Ni3V2O8 (Cmce), Ir substituting for V, 1 in 4 by r²SCAN+rVV10 => energy of substitution 8.38 eV
InAg6Sr2 (P-3m1, no. 164) by PBEsol => ΔE_f -0.22 eV/atom